| compound | space group | system | functional | remark | result | measured |
|---|---|---|---|---|---|---|
| MnP-type ruthenium arsenide(001) slab | - | 6.3 Å slab | DFT-r2SCAN | - | average nearest-neighbor distance ⟨d<sub>NN</sub>⟩ 2.437 Å; extent of the slab's atomic coordinates along the surface normal 5.465 Å; min. internuclear distance 2.413 Å | - |
| hcp rhodium metal(0001) slab | P6<sub>3</sub>/mmc | 6.5 Å slab | DFT-PBEsol | - | average DOS within approximately ±0.2 eV of the Fermi level 2.079 states/eV per atom | - |
| orthorhombic B<sub>3</sub>P<sub>2</sub>N | Cmc2<sub>1</sub> | O on the N site (ON), 1 out of 8 | GFN1-xTB (tight binding) | - | calculated ε(lowest unoccupied) − ε(highest occupied) 0.000 eV | - |
| Si5GeSn4 | R3m | P substituting for Si (site 4 of 5), 6.67% P | DFT-PBEsol | doubtful | average DOS within approximately ±0.4 eV of the Fermi level 0.149 states/eV per atom | - |
| rhombohedral BaCu<sub>2</sub>Ga | R-3m | - | DFT-PBE | - | a-axis lattice constant 4.332 Å; cell length c 17.07 Å | - |
| SnGeSb4Se4Te4 | Cm | sheet, 1 layer | DFT-HSE06 | doubtful: the step to a band edge, which was taken from another method's bands, may not hold here | VBM depth below vacuum 5.06 eV | - |
| monoclinic Sc<sub>3</sub>AlN<sub>4</sub> | C2/m | - | HSEsol | - | calculated smallest direct gap 2.386 eV | - |
| orthorhombic niobium(V) oxide | Pmmn | - | DFT-PBEsol | - | a-axis lattice constant 3.817 Å; b 12.90 Å; cell length c 3.943 Å; volumetric mass density 4.547 g/cm3; average nearest-neighbor distance ⟨d<sub>NN</sub>⟩ 1.862 Å; min. internuclear distance 1.791 Å | Nb2O5 (phase not stated): density 4.6 g/cm³ (given as specific gravity) |
| cubic Rb<sub>2</sub>SbCl<sub>6</sub> | Fm-3m | Br on the Cl site (BrCl), 1 out of 24 | PBE+D3(BJ) | doubtful: it includes the strain energy of another functional's geometry | energy of substitution 0.23 eV | - |
| orthorhombic HfTiB<sub>4</sub> | Immm | - | PET-OMAD-S (machine-learned potential) | - | heat of formation -1.06 eV per atom | - |
| Bi₂SSeTe | R3m | nanosheet, 1 ML | PBE+D3(BJ) | - | cleavage energy E<sub>cl</sub> 0.44 J m-2 | - |
| monoclinic InB<sub>5</sub>N<sub>6</sub> | Cm | C on the N site (CN) (site 4 of 4), doped with 16.7% carbon | LAK | - | net spin magnetization integrated over the cell 1 μB; largest on-site spin moment 0.370 μB | - |
| AlF3 | Pm-3m | neutral F vacancy, 32-atom cell | DFT-PBEsol | - | largest on-site spin moment 0.076 μB | - |
| ZrTiSi4 | Amm2 | (010) surface, 7.2 Å film | DFT (LDA) | - | E<sub>vac</sub> − E<sub>F</sub> 4.59 eV | - |
| monoclinic GaAl(010) slab | Cm | 8.9 Å slab | DFT-PBEsol | - | average nearest-neighbor distance ⟨d<sub>NN</sub>⟩ 2.763 Å; extent of the slab's atomic coordinates along the surface normal 7.290 Å; min. internuclear distance 2.727 Å | - |
| monoclinic Mo<sub>4</sub>S<sub>4</sub>SeTe<sub>3</sub> | Pm | neutral antisite Se on the Te sublattice (SeTe) (site 3 of 3), vs. pure elements, 24 atoms/cell | r²SCAN+D3(BJ) | - | defect formation energy -0.69 eV | - |